DFT results

ωB97X-D3(BJ) gives gaseous Ir(acac)⁺ (doublet, cation of: (acetylacetonato)iridium) a central atom–ligand distance d(Ir–O) of 1.914 Å and an O–Ir–O angle of 100 °. GGA-PBEsol predicts that the close-packed B-type step (triangular microfacet) on the (111) surface of Cu (Fm-3m) (stepped (775) face without reconstruction, monolayer steps, 13.8 Å terrace width, mean of the 9-coordinate Cu atoms counting bonds up to 3.03 Å) has a displacement u⊥ from the bulk lattice site (normal to the vicinal plane, positive outwards) of -0.02 Å, an average bond length change relative to bulk of -0.5 % and a centre of the occupied d band (εd − EF) of -2.59 eV. RPBE//rev-vdW-DF2 predicts that a (310) slab of CuAl (C2/m) (outer planes as cut: Cu/Al2/Al/Cu at depths of 0.0/0.4/0.5/0.9 Å, axes: 12.1 × 4.1 × 6.9 Å) (remark: not checked against measurements) has an electron work function of 4.34 eV. HSE06 on r2SCAN geometries gives an O atom (neighbours Ga at 1.89 Å (which has 5 O), Ga at 1.89 Å (4 O), Ga at 1.92 Å (3 O); 2.62 Å from the defect) at an O vacancy holding one H (charge 0; as H on metal; the missing O was bonded to 3 Ga; nearest metals Ga at 1.3 Å, Ga at 1.7 Å, Ga at 2.8 Å, Ga at 3.3 Å and Ga at 3.5 Å) in amorphous GaZnO_x (Ga/Zn = 5/1) (remark: a learned potential made the glass; this form is never the stable one in HSE06) a s-channel spin population in the atom's projector augmented-wave sphere of 0.005 electrons and a p-orbital spin population in the atom's PAW sphere of 0.044 electrons. HSE gives the V(Zn)–In(Zn) complex in wurtzite ZnO (charge 0, spin 1/2, about C1 symmetry, nucleus: Zn with 4 O at 1.92 to 2.01 Å, 2.01 Å from the atom with the most spin) (remark: the isotropic part lacks core polarization) a principal component of A(⁶⁷Zn) with the smallest absolute value of -13.0 MHz, a middle ⁶⁷Zn A-tensor principal value (ordered by magnitude) of -18.9 MHz and a zinc-67 hyperfine interaction along the principal axis of strongest coupling of -20.0 MHz. r2SCAN-D4//ωB97X-D3(BJ) gives the gas-phase dissociative electron attachment e⁻ + MeCpH → C5H5 (SMILES [C]1=CC=CC1) + CH3⁻ (parent molecule: 1-methylcyclopentadiene) (remark: not checked against measurements) a 0 K thermochemical threshold energy of 4.39 eV. HSE06 (relaxed in HSE06) predicts that a-InGaZnO4 with interstitial O (at a site where it rests at charge 0 as a peroxide ion, with O bonded to Ga at 1.94 Å, Ga at 2.32 Å, and O bonded to Ga at 1.89 Å, Zn at 2.27 Å, Zn at 2.36 Å) (remark: a learned potential made the glass; not checked against measurements, and a related check on crystals missed; one site in one model) has a transition level ε(-/0) measured down from the CBM of 0.61 eV, a transition level ε(2-/-) measured down from the CBM of 1.70 eV, a transition level ε(2-/0) measured from the VBM of 1.49 eV, a transition level ε(-/0) measured from the VBM of 2.03 eV and a transition level ε(2-/-) measured from the VBM of 0.94 eV. r2SCAN with HSE06 band edges gives a W(i) center in wurtzite AlN (P63mc) (remark: a lower state may be missing; the guest may have taken a host atom's site; a further charge may be stable) a most positive stable charge state of 5 e. HSE06-D3(BJ)//r2SCAN+rVV10 gives the reaction Hf* + 4 F* + 2 CH3COOH(g) → Hf vacancy + HfF2(CH3COO)2(g) + 2 HF(g) at a top Hf atom (originally bonded to 6 F) on HfF4 (100) (1.52 nm² slab cell) (remark: r2SCAN+rVV10 missed its lab check on which materials etch) a net reaction energy per atom removed of 3.33 eV. r²SCAN gives HfO2:Ba (Pca2₁, 6.25% cation-site substitution, 3.12% of O sites vacant for charge balance) ((001) thin film under +2% epitaxial strain, equal biaxial, one Hf30Ba2O62 SQS supercell, single-domain, Cartesian 1 along the longest lattice vector of the polar cell, 3 along +P with fluorite as the zero of polarization) (remark: not checked against measurements) a piezoelectric modulus d33,f of a laterally clamped film along the surface normal of -7.42 pm/V. transition-state theory on HSE06-D3(BJ)//r2SCAN+rVV10 gives the reaction C3H9OSi* + H* → C3H10OSi at a full inhibitor layer of (dimethylamino)trimethylsilane (bound by SiMe3(NMe2) + H* → SiC3H9* + C2H7N; 2.8 per nm²) on Cu2O(100) with 5.6 bridging OH per 100 Å² (model for the native oxide on copper) (in-plane cell area 1.43 nm²) (remark: r2SCAN+rVV10 missed its lab check on layers' densities and losses; a lower path may exist; an unconfirmed saddle; with estimated vibrations) a log10 of the site-normalized net reaction rate in s⁻¹ at 150 °C, with competing channels neglected of -24.9, a log10 of the site-normalized net reaction rate in s⁻¹ at 250 °C, with competing channels neglected of -16.5, a log10 of the site-normalized net reaction rate in s⁻¹ at 350 °C, with competing channels neglected of -10.8 and a log10 of the site-normalized net reaction rate in s⁻¹ at 450 °C, with competing channels neglected of -6.7. transition-state theory on optB88-vdW//r2SCAN+rVV10 predicts that the reaction Mo(PhEt)2 → Mo(PhEt)* + PhEt* (Mo(PhEt)2 = bis(ethylbenzene)molybdenum) on pristine Mo(110) (surface cell area 1.12 nm², p = 10 Pa) (remark: r2SCAN+rVV10 missed its lab check on sticking probabilities; a higher saddle may lie on the way; a structure isn't fully relaxed; crowded by its periodic images; the adsorbed molecule has a nearly broken bond; the saddle may be that of another motion; with estimated vibrations) has a log10 of the site-normalized net reaction rate in s⁻¹ at 150 °C, with competing channels neglected of 4.2, a log10 of the site-normalized net reaction rate in s⁻¹ at 250 °C, with competing channels neglected of 4.1, a log10 of the site-normalized net reaction rate in s⁻¹ at 350 °C, with competing channels neglected of 4.1 and a log10 of the site-normalized net reaction rate in s⁻¹ at 450 °C, with competing channels neglected of 4.0.